DFT results

formula & system & functional & remark & result \\
\hline
gas-phase conversion of WO$_2$Cl$_2$ to WO$_2$ClI via protonolysis by HI with release of HCl & - & ωB97M-V//ωB97X-D3(BJ) & this method missed its lab check on activation energies & activation enthalpy at 298 K (from separated reactants, singlet path) 65.6 kJ/mol \\
gas-phase reaction TaEtF4 → TaHF4 + C2H4 & - & ωB97M(2)//PBE0-D3(BJ) & not checked against measurements; the saddle lies below the separated products & activation enthalpy at 298 K (one step) 141.7 kJ/mol \\
gas-phase reaction ZnMe(NHMe) → ZnHMe + HN=CH2 & - & ωB97M-V//PBE0-D3(BJ) & not checked against measurements & activation enthalpy at 298 K (one step) 177.8 kJ/mol; Gibbs energy of activation at 298 K and 1 bar (one step) 183 kJ/mol; Gibbs energy of activation at 500 K and 1 bar (one step) 186 kJ/mol; Gibbs energy of activation at 700 K and 1 bar (one step) 188 kJ/mol \\
vapor-phase oxidative addition (OA) step Ni(CO)$_3$ + Si$_2$H$_6$ → Ni(SiH$_3$)$_2$(CO)$_3$ & - & CCSD(T)//ωB97X-D3(BJ) & the same calculation in ωB97M-V missed its lab check on activation energies; its basis overbinds saddles with such heavy atoms, so the barrier is probably too low & activation enthalpy at 298 K (from separated reactants, singlet path) 1.6 kJ/mol \\
gas-phase abstraction pathway from SiH(CH$_3$)$_3$ + H to Si(CH$_3$)$_3$ + H$_2$ & - & ωB97M-V//ωB97X-D3(BJ) & this method missed its lab check on activation energies; a lower saddle may exist & activation enthalpy at 298 K (from separated reactants, doublet path) 11.0 kJ/mol \\
gas-phase abstraction pathway from SiHCl$_3$ + O to SiCl$_3$ + OH & - & ωB97M-V//ωB97X-D3(BJ) & this method missed its lab check on activation energies & activation enthalpy at 298 K (from separated reactants, triplet path) 5.6 kJ/mol \\
the gas-phase reaction Sn(tBu)(NMe2)3 → SnH(tBu)(NMe2)2 + MeN=CH2 & - & ωB97M-V//PBE0-D3(BJ) & not checked against measurements & activation enthalpy at 298 K (one step) 231.7 kJ/mol; Gibbs energy of activation at 298 K and 1 bar (one step) 235 kJ/mol; Gibbs energy of activation at 500 K and 1 bar (one step) 235 kJ/mol; Gibbs energy of activation at 700 K and 1 bar (one step) 235 kJ/mol \\
gas-phase reaction Cd(NMe2)2 → CdH(NMe2) + MeN=CH2 & - & r2SCAN-D4//PBE0-D3(BJ) & not checked against measurements & activation enthalpy at 298 K (one step) 159.6 kJ/mol \\
gas-phase silyl group transfer between CuI and Si$_2$H$_6$ producing Cu(SiH$_3$) and SiH$_3$I & - & ωB97M-V//ωB97X-D3(BJ) & not checked against measurements; the saddle lies below the separated products & activation enthalpy at 298 K (from separated reactants, singlet path) 0.2 kJ/mol \\
gas-phase addition reaction of MoO$_2$Cl$_2$ with NH$_3$ giving MoO(NH$_2$)(OH)Cl$_2$ & - & PBE0-D3(BJ)//ωB97X-D3(BJ) & not checked against measurements & activation enthalpy at 298 K (from separated reactants, singlet path) 85.9 kJ/mol \\
the gas-phase reaction B(iPr)3 → BH(iPr)2 + propene & - & CCSD(T)//PBE0-D3(BJ) & the same calculation in ωB97M-V missed its lab check & activation enthalpy at 298 K (one step) 130.5 kJ/mol \\
gas-phase reaction SiMe3(NHEt) → SiHMe3 + HN=CHMe & - & PBE0-D3(BJ) & not checked against measurements & activation enthalpy at 298 K (one step) 317.6 kJ/mol; activation entropy at 298 K and 1 bar (one step) -18 J/(mol K) \\
gas-phase reaction Si(NEt2)4 → Si(NHEt)(NEt2)3 + C2H4 & - & PBE0-D3(BJ) & not checked against measurements & activation enthalpy at 298 K (one step) 284.0 kJ/mol; activation entropy at 298 K and 1 bar (one step) 9 J/(mol K) \\
gas-phase reaction Bi(OMe)3 → BiH(OMe)2 + HCHO & - & ωB97M(2)//PBE0-D3(BJ) & not checked against measurements & activation enthalpy at 298 K (one step) 177.4 kJ/mol \\
the gas-phase reaction La(iPr-amd)3 + H2O → La(OH)(iPr-amd)2 + HiPr-amd & iPr-amd: N,N'-diisopropylacetamidinato & PBE0-D3(BJ) & not checked against measurements; the saddle lies below the separated products; the reactants first form a complex; the barrier from the reactants' complex may be much higher & activation enthalpy at 298 K (one step, from separated reactants) -63.8 kJ/mol; activation entropy at 298 K and 1 bar (one step, from separated reactants) -173 J/(mol K) \\
the gas-phase reaction SbH2Et → SbH + C2H6 & - & CCSD(T)//PBE0-D3(BJ) & not checked against measurements; the products need a change of spin & activation enthalpy at 298 K (one step) 177.5 kJ/mol \\